Computed values

According to DFT (r2SCAN), a substitutional La impurity at the Al site adjacent to a substitutional Zn impurity at the Al site in α-Al2O3 (defect charge of -1) (remark: such values missed their lab check) has an initial-state chemical shift of the oxygen 1s binding energy for one atom 1.3 Å from the centre of the defect, referenced to the perfect lattice of -1.19 eV, an initial-state chemical shift of the oxygen 1s binding energy for one atom 1.8 Å from the centre of the defect, referenced to the perfect lattice of -0.25 eV, an initial-state chemical shift of the oxygen 1s binding energy for one atom 2.1 Å from the centre of the defect, referenced to the perfect lattice of -0.67 eV, an initial-state chemical shift of the oxygen 1s binding energy for one atom 2.5 Å from the centre of the defect, referenced to the perfect lattice of -0.03 eV, an oxygen 1s initial-state core-level shift (CLS) in binding energy with respect to the pristine crystal, for the one atom with the lower value among 2 inequivalent types 2.7 Å from the center of the defect of -0.75 eV and an O 1s BE shift vs. defect-free bulk in the initial-state approximation (single atom 2.7 Å from the defect centre, higher-valued of 2 environments at this distance) of -0.66 eV.
According to PBE0-D3(BJ)//ωB97X-D3(BJ), gaseous NiCl2(tmeda) (name: dichloro(tetramethylethylenediamine)nickel) (remark: not checked against measurements) has a VIE of 8.42 eV, a vertical first electron affinity of 0.41 eV, an electron affinity (adiabatic, anion rearranged) of 0.93 eV and a VDE of the anion after isomerisation of 2.07 eV.
At the RPBE//rev-vdW-DF2 level, the reaction MoCl5* → MoCl4* + Cl* on Si-terminated Mo3Si(110) precovered with 8.9 Si per nm² (1.35 nm² cell) (remark: this method puts whole depositions too far uphill; it may split as it lands) shows a reaction energy for separately adsorbed reactants and products of -0.24 eV.
According to PBEsol on HSE06 geometries, Mg on Ga's site next to interstitial F in wurtzite GaN (P63mc) (charge -1, spin 1/2, about Cs symmetry, nucleus: Ga with 4 N at 1.89 to 1.96 Å, 1.89 Å from the atom with the most spin) (remark: the isotropic part lacks core polarization) has a ⁶⁹Ga isotropic hyperfine coupling of -81.8 MHz and a Ga-69 dipolar hyperfine constant A_dip (A∥ = A_iso + 2A_dip) of 2.92 MHz.
At the DFT (r2SCAN) level, an O atom (bonded to 1 In, 2 Ga and 1 Zn at 1.88 to 2.33 Å) in amorphous 2:3:1 indium-gallium-zinc oxide (defect-free, melt-quenched sample 6) (remark: such values missed their lab check; a learned potential made the glass) shows a C_Q(¹⁷O) of 4.02 MHz and an EFG asymmetry parameter η of 0.58.
At the r2SCAN on r2SCAN+rVV10 geometries level, a W atom (in Cl4W; bonded to 4 Cl, and to 5 Co of the surface) of reacted WCl6 (split into Cl4W (on Co) and 2 × Cl (on Co)) on pristine Co(0001) (adsorbed at a surface density of 1.19 × 10¹⁴ per cm²) (remark: other products may be lower) shows a ground-state partial charge on W from Bader analysis of 1.47 e, a Bader atomic charge q(W) in the core-hole final state, hole charge counted of 1.01 e, a site-resolved W spin moment in the electronic ground state of -0.97 Bohr magnetons, a local spin magnetic moment on W in the core-hole state of 1.10 Bohr magnetons and a number of electrons gained by the adsorbate on core-hole formation from Bader analysis, which overestimates the charge transfer of 1.29.
According to r2SCAN+rVV10//rev-vdW-DF2, SiH2Cl adsorbed on Si-terminated MnP-type RhSi(011) (axes b < a < c) precovered with 8.8 Cl per nm² (1.58 nm² cell) (remark: the same calculation in rev-vdW-DF2 missed its lab check on clean surfaces; the layer rearranges into a higher form than its reference, and a lower one may exist; an adsorbed state may be short-lived) has a formation energy w.r.t. SiH4(g) + HCl(g) + H2(g) of -1.59 eV and a ΔE_ads relative to the clean surface (positive = weaker adsorption) of 0.72 eV.
According to r2SCAN+rVV10, the 8-formula-unit perovskite SrTiO3 cell containing 1 Sc and 1 Ta in place of Ti atoms (zero-stress geometry in P1, lowest-energy atomic arrangement found, axes chosen so that apc ≤ bpc ≤ cpc) (remark: this method missed its lab check; functionals give different space groups; the cell is polar, so this may be a frozen ferroelectric's response; omits the quantum motion that keeps real SrTiO3 non-polar) has a c-axis soft-mode frequency of 132 1/cm and a fractional soft-mode contribution to ε_ion along c of 0.16.
At the r2SCAN+rVV10 level, the band of the bend of OH bonded to In and Zn (the higher in wavenumber of 2 such; one mode per cell) at the reacting site before the step O-H* + O-SiH2(NHtBu)* → (O)2SiH2* + tBuNH2 (earlier: SiH2(NHtBu)2 binds at O-H and loses NHtBu as tBuNH2) on a-InGaZnO4 with 6.9 surface OH sites per nm² (A_cell = 1.2 nm²) (remark: not checked against measurements; one small patch, and a learned potential made the glass) shows an absolute IR intensity A per cell (E-field perpendicular to the surface) of 0.9 km/mol.
At the PBE0-D3(BJ)//ωB97X-D3(BJ) level, the product complex of the gas-phase protolysis Ta(N(CH3)2)5 + CH3CH(CH3)OH → Ta(CH3CH(CH3)O)(N(CH3)2)4 + HN(CH3)2 (total electron spin 0) (remark: not checked against measurements) shows a H(298 K) − ΣH(free reactants, 298 K) of -106.7 kJ/mol.
According to r2SCAN-D4/SMD//B3LYP-D4, the aqueous cleavage of the Si-O bond of Si(CH3)2(OH)-OSi(OH)3 (a cluster model of a low-k organosilicate) by H2F3⁻ (3 further explicit waters, etchant at 1 mol/L, associative path) (remark: this method missed its lab check) has a ΔG‡(25 °C, largest rise from reactants or any earlier minimum) of 77.2 kJ/mol and a base-10 logarithm of the per-bond Eyring rate in s⁻¹ at 25 °C and an etchant concentration of 1 mol L⁻¹ of -0.7.
At the r2SCAN+rVV10//rev-vdW-DF2 level, the reaction Ir(cod)(Cp)* → Ir(cyclo[CCH2CH2CHCHCH2CH2CH])(Cp)* + H* on Ir(111) precovered with 5.6 NH per nm² (1.61 nm² cell, cod: 1,5-cyclooctadiene) (remark: the same calculation in rev-vdW-DF2 missed its lab check on clean surfaces' barriers; the layer has a lower arrangement that the search missed; the layer rearranges into a higher form than its reference, and a lower one may exist; the search may have missed a lower arrangement of the layer) shows an activation energy from the adsorbed reactant of 1.22 eV and a TS energy vs. gas-phase reactant of -0.05 eV.
At the r2SCAN on HSE06 geometries level, a substitutional Ga impurity at the Si site adjacent to a substitutional P impurity at the Si site in α-quartz SiO2 (charge +1, spin 1/2, about C1 symmetry, nucleus: O with 2 Si at 1.60 to 1.64 Å, 2.51 Å from the atom with the most spin) (remark: HSE06, which gave the structure, may spread the hole too far) shows a ¹⁷O quadrupole coupling constant of -4.32 MHz and an integrated spin magnetization in the atom's Voronoi volume of 0.101 electrons.
At the rev-vdW-DF2 level, C diffusion along the coincidence interface of Ir(111) with two sheets of graphene (matched at 13:16 surface cells, rotated by 13.9°, graphene strained by -0.5% and -0.5%) (remark: the same calculation in r2SCAN missed its lab check; an idealized interface) shows a segregation energy from the energetically most favorable site in bulk iridium (negative if exothermic) of -2.02 eV.
At the harmonic transition-state theory on rev-vdW-DF2 level, the reaction CH3CH(CH3)OH* → CH3CH(CH2)OH* + H* on Mo(110) precovered with 5.3 Br per nm² (1.12 nm² cell) (remark: this method missed its lab check on clean surfaces' barriers; any barrier to entering the layer is left out; may be too fast, as any rise to the separated fragments isn't counted) shows a log10(sr) at 300 °C, with sr the reactive sticking coefficient without blocking by the layer of -5.2.
At the rev-vdW-DF2 level, the reaction Ni(iPr-dad)2* → Ni(CH3CH(CH3)NCHCHNC(CH3)CH3)(iPr-dad)* + H* on Ni/Si-terminated NiSi(111) precovered with 7.8 Ni per nm² (1.54 nm² cell, iPr-dad: 1,4-diisopropyl-1,4-diazabutadiene) (remark: this method missed its lab check on clean surfaces' barriers; the barrier may be too high, as the path starts above the reactants' lowest state; it binds differently on the clean surface) shows a transition-state energy relative to that on the clean surface, both referenced to the gas phase of -0.49 eV.
According to ωB97X-D3(BJ), gaseous W(CO)4(NMe3)⁺ (doublet, rearranged, cation of: tetracarbonyl(trimethylamine)tungsten) has a ZPE correction of 4.269 eV.
At the r2SCAN on r2SCAN+rVV10 geometries level, a surface O atom (bonded to 4 Mg, and to C of the adsorbate; 0.3 Å above the adsorbate-free surface's top heavy atom) beside intact adsorbed hexafluorobutadiene on clean MgO(100) (adsorbed at a surface density of 0.71 × 10¹⁴ per cm²) (remark: at best metastable, as a reacted form is lower) shows a ground-state partial charge on O from Bader analysis of -1.43 e and a Bader atomic charge q(O) in the core-hole final state, hole charge counted of -0.82 e.
At the RPBE level, a substitutional C impurity at the S site adjacent to a substitutional N impurity at the S site in molybdenite (MoS2) (P63/mmc) (2H polytype, at the measured lattice, charge -1, C3v symmetry, local vibrational mode: the 2nd highest of 4, shared by the defect's C and N) shows a harmonic vibrational wavenumber of 686 1/cm.
At the DFT (r2SCAN) level, a pair of substitutional Rh and F atoms on the Cu sublattice of Cu (Fm-3m) (supercell of 108 sites, pair 4.02 Å apart on sites 3.57 Å apart, no host atom adjacent to both) shows a shortest F-Cu interatomic distance of 2.22 Å and a distance of the fluorine atom from its nominal lattice position of 0.46 Å.
According to r2SCAN+rVV10, a shorted capacitor of wurtzite Al0.86Sc0.14N (0001) between W-ended WN(0001) electrodes (8 cation planes thick, ordered alloy with zigzag chains of the rarer cation, NiAs-type WN strained to fit the film, abrupt single-domain model, planes counted from the interface that the polarization points away from) (remark: not checked against measurements) has a mean QTAIM charge of the cations in cation plane 1 of 2.30 e, a mean QTAIM charge of the cations in cation plane 2 of 2.32 e, a mean QTAIM charge of the cations in cation plane 3 of 2.32 e, a mean QTAIM charge of the cations in cation plane 4 of 2.32 e, a mean QTAIM charge of the cations in cation plane 5 of 2.32 e and a mean QTAIM charge of the cations in cation plane 6 of 2.32 e.
At the hybrid DFT (HSE06) level, a substitutional B impurity at the C site adjacent to a substitutional Ga impurity at the Si site in 4H-SiC (P63mc) (4H polytype, charge -1, spin 1/2, on the hexagonal site of Si and the quasi-cubic site of C, about Cs symmetry, nucleus: B with 3 Si at 1.91 Å and 1 Ga at 2.12 Å, part of the defect and with the most spin) (remark: in a test radical the isotropic part was over 25% off the all-electron value) shows an isotropic hyperfine parameter a for ¹¹B of 17.2 MHz and a dipolar hyperfine coupling T of ¹¹B (A∥ = a_iso + 2T) of 27.8 MHz.
According to hybrid DFT (HSE06), a P interstitial in ordered GeSe0.75S0.25 (P-1) (atomically ordered alloy) (remark: a lower state may be missing; a charge may not be stable; a further charge may be stable; this method missed its lab check) has a highest thermodynamically stable charge state of 3 e.
According to r2SCAN on HSE06 geometries, Be on B's site next to Si on B's site in h-BN (P63/mmc) (at the measured lattice, charge +1, spin 1/2, about C1 symmetry, nucleus: N with 3 B at 1.43 to 1.46 Å, 2.44 Å from the atom with the most spin) has a CQ(¹⁴N) of -0.58 MHz and an integrated spin magnetization in the atom's Voronoi volume of 0.050 electrons.
At the ωB97M-V/SMD//B3LYP-D4 level, the aqueous oxidation of the Zn-S bond of Zn(OH)(H2O)2-SH (a cluster model of ZnS) by H2O2 (3 further explicit waters, etchant at 1 mol/L, multistep oxidation) (remark: this method missed its lab check; the change with temperature is unreliable; probably too high, as this functional overestimates saddles with a long O-O bond; the metal has fewer neighbors than in many solids, so may react far more easily than its film; the metal may hold too few waters; ωB97M-V's barriers on metals are below measured ones) shows a ΔG‡(80 °C, largest rise from reactants or any earlier minimum) of 134.9 kJ/mol and a base-10 logarithm of the per-bond Eyring rate in s⁻¹ at 80 °C and an etchant concentration of 1 mol L⁻¹ of -7.1.
At the r2SCAN+rVV10 level, an unsupported (001) nanosheet comprising 2 cationic layers of t-HfO2 (P42/nmc) (indexing cell 3.6 Å × 3.6 Å × 5.2 Å, H2O uptake of 2 per 25 Å² per side) (remark: this method missed its lab check; it may have no barrier to the lower form; the bare film was held to its symmetry; only metastable) shows an integral adsorption energy per H2O, starting from the uncovered film (negative for exothermic uptake) of -1.288 eV.
At the DFT (r2SCAN) level, a substitutional F impurity at the O site adjacent to a substitutional N impurity at the O site in cubic Y2O3 (Ia-3) (charge 0, atom: Y with 1 N at 2.20 Å, 4 O at 2.20 to 2.38 Å and 1 F at 2.52 Å, 2.2 Å from the defect) shows a ground-state q_Bader(Y) of 2.15 e and a shift in the QTAIM atomic charge of Y from its value in the defect-free crystal of -0.05 e.
According to PBEsol + harmonic transition-state theory on rescaled r2SCAN geometries and vibrations, O interstitial migration in CoSi2 (Fm-3m) (remark: not checked against measurements; one saddle of the network is mostly a move of host atoms, with an assumed prefactor; one hop wasn't confirmed by a DFT saddle, so a barrier may be higher) has a common logarithm of the diffusion constant in m² s⁻¹ at 100 °C of -20.5, a common logarithm of the diffusion constant in m² s⁻¹ at 400 °C of -14.7, a common logarithm of the diffusion constant in m² s⁻¹ at 800 °C of -11.9, an activation energy for diffusion from the Arrhenius slope at 400 °C of 0.98 eV and a log10 D0 (D0 in m²/s, T = 400 °C) of -7.3.
According to harmonic transition-state theory on optB88-vdW//rev-vdW-DF2, the reaction Ru(CH2CHCHCH2)(PhEt)* → Ru(CH2CHCHCH2)* + PhEt* on Ru(0001) (PhEt: ethylbenzene) (remark: the same calculation in rev-vdW-DF2 missed its lab check on barriers; a bond is so stretched that an adsorbate may be little more than its pieces) has a log10 of the forward rate constant in s⁻¹ at 200 °C of 9.6, a log10 of the forward rate constant in s⁻¹ at 300 °C of 10.1 and a log10 of the forward rate constant in s⁻¹ at 400 °C of 10.4.
According to DD-PBE0 on r2SCAN geometries, an extra Ru atom in amorphous TeO2 (mean over cells' lowest sites) (remark: not checked against measurements; a learned potential made the glass) has a (+4/+3) charge transition level above the VBM of 1.65 eV, a (+3/+1) charge transition level above the VBM of 2.04 eV, a (+1/0) charge transition level above the VBM of 2.68 eV and a (0/-1) charge transition level above the VBM of 2.85 eV.
At the DD-PBE0 on HSE06 geometries level, N on O's site next to a vacancy of O in rutile GeO2 (P42/mnm) (charge 0, spin 1/2, about C2v symmetry, nucleus: Ge with 6 O at 1.87 to 1.92 Å, 5.33 Å from the atom with the most spin, mean of 4 alike) (remark: this charge is never the stable one) shows a nuclear quadrupole coupling constant CQ of ⁷³Ge of 18.9 MHz and an integrated spin magnetization in the atom's Voronoi volume of 0.003 electrons.
At the HSE06 on r2SCAN geometries level, a Ga atom (bonded to 4 O; 2.84 Å from the defect) at interstitial H (charge -1; as H on metal; nearest metals Zn at 1.6 Å, Zn at 1.8 Å, Ga at 2.8 Å, Zn at 2.9 Å and Zn at 2.9 Å) in a-Ga-Zn-O (cation ratio Ga:Zn = 1:1) (remark: such values missed their lab check; a learned potential made the glass; usually not the lowest form at this charge) shows a gallium-71 quadrupolar coupling C_Q of 18.7 MHz.